Simulation summary

chlorinated monoclinic HfO2(-111), with 2.3 terminal Cl and 6.9 bridging Cl per nm², (cyclopentadienyl)tris(dimethylamido)hafnium adsorbed, 1.31 nm² cell by r2SCAN+rVV10 (remark: includes the strain of a crowded layer) → change in the cell's dipole moment on adsorption (positive if its positive end points outward) 0.14 e Å, zero-point correction to the adsorption energy 0.03 eV, harmonic entropy of adsorption (250 °C, 1 bar) -212 J/(mol K)